DFT-r2SCAN run on bixbyite indium(III) oxide, In site with S6 symmetry finished: nearest-neighbor In–O distance (6 O atoms) = 2.19 Å, In–O stretching force constant for the 6 nearest O neighbors = 4.3 eV/Å²
DFT-r2SCAN run on sapphire (aluminum oxide), In_Al, net charge -2, off-centre In in the optimised geometry finished: distance r(In–O) to the 3 nearest O atoms adjacent to In or to its site before relaxation = 2.19 Å, In–O stretching force constant for the 3 nearest O atoms among the neighbors of In and of its initial site = 7.2 eV/Å², indium–oxygen separation for the 4th to 6th nearest O atoms in the combined coordination environment of In and its original site = 2.52 Å, In–O stretching force constant for the 4th to 6th nearest O among the neighbors of In and of its initial site = 0.9 eV/Å²
DFT-r2SCAN run on monoclinic zirconium dioxide, In_Zr, net charge -1 e finished: separation between indium and its 7th closest neighboring oxygen atom = 2.39 Å, In–O stretching force constant for the 7th nearest O atom = -0.1 eV/Å²
DFT-HSE06 run on magnesia (space group Fm-3m, #225), In_Mg, net charge +1 e finished: nearest-neighbor In–O distance (6 O atoms) = 2.14 Å, In–O stretching force constant for the 6 nearest O neighbors = 6.5 eV/Å²